## α-calcium fluoride, shear strain of +3.38% between the [110] and [001] directions
DD-r²SCANH results
computed band gap: 12.77 eV
experiment: unstrained CaF2 (Fm-3m): band gap 11.8 eV (indirect)